{"compound": "Zr₃Cr₂C₂N₃", "space_group": "I4mm", "method": "PET-OMat-S (machine-learned potential)", "single-crystal elastic constant C44 [GPa]": 106.0, "Poisson's ratio (Hill)": 0.244, "v_L (polycrystal) [km s⁻¹]": 7.699, "isotropic aggregate V_S [km s⁻¹]": 4.477, "Debye characteristic temperature from elastic data [K]": 657.9}
{"compound": "Mg₃Y₃Au₂Cu", "space_group": "P-62m", "method": "PET-OMat-S (machine-learned potential)", "single-crystal elastic constant C44 [GPa]": 34.67, "Poisson's ratio (Hill)": 0.339, "v_L (polycrystal) [km s⁻¹]": 3.765, "isotropic aggregate V_S [km s⁻¹]": 1.858, "Debye characteristic temperature from elastic data [K]": 220.2}
{"compound": "LaMn₂Sn₂", "space_group": "I4/mmm", "method": "MACE-MPA-0 (machine-learned potential)", "remark": "not the ground state", "single-crystal elastic constant C44 [GPa]": 38.91, "Poisson's ratio (Hill)": 0.297, "v_L (polycrystal) [km s⁻¹]": 3.957, "isotropic aggregate V_S [km s⁻¹]": 2.127, "Debye characteristic temperature from elastic data [K]": 248.3}
{"compound": "Ta₅Mn₄Rh", "space_group": "P4/mmm", "method": "r2SCAN", "single-crystal elastic constant C44 [GPa]": 93.51, "Poisson's ratio (Hill)": 0.335, "v_L (polycrystal) [km s⁻¹]": 5.172, "isotropic aggregate V_S [km s⁻¹]": 2.576, "Debye characteristic temperature from elastic data [K]": 353.2}
{"compound": "MgBeMn₂Te₄", "space_group": "R3m", "method": "PBEsol", "remark": "not the ground state", "single-crystal elastic constant C44 [GPa]": 10.44, "maximum atom-resolved spin moment [μ_B]": 4.354, "Poisson's ratio (Hill)": 0.359, "v_L (polycrystal) [km s⁻¹]": 3.584, "isotropic aggregate V_S [km s⁻¹]": 1.680, "Debye characteristic temperature from elastic data [K]": 183.5}
{"compound": "Ca₂ZnO₃", "space_group": "P-3m1", "method": "SevenNet-0+D3(BJ) (machine-learned potential)", "single-crystal elastic constant C44 [GPa]": 46.39, "Poisson's ratio (Hill)": 0.365, "v_L (polycrystal) [km s⁻¹]": 6.348, "isotropic aggregate V_S [km s⁻¹]": 2.925, "Debye characteristic temperature from elastic data [K]": 425.1}
{"compound": "Y3Cr5O12", "space_group": "Ia-3d", "method": "PBEsol", "single-crystal elastic constant C44 [GPa]": 38.52, "maximum atom-resolved spin moment [μ_B]": 2.613, "Poisson's ratio (Hill)": 0.426, "v_L (polycrystal) [km s⁻¹]": 6.124, "isotropic aggregate V_S [km s⁻¹]": 2.198, "Debye characteristic temperature from elastic data [K]": 329.1}
{"compound": "Na2HCl", "space_group": "P4/mmm", "method": "PET-OMAD-S (machine-learned potential)", "single-crystal elastic constant C44 [GPa]": 12.23, "Poisson's ratio (Hill)": 0.234, "v_L (polycrystal) [km s⁻¹]": 5.041, "isotropic aggregate V_S [km s⁻¹]": 2.971, "Debye characteristic temperature from elastic data [K]": 364.6}